Calculated properties

At the vdW-DF-cx level, trigonal MgZnO2 in P3m1 shows a total energy with respect to the Fmm2 structure of -23.94 meV atom⁻¹.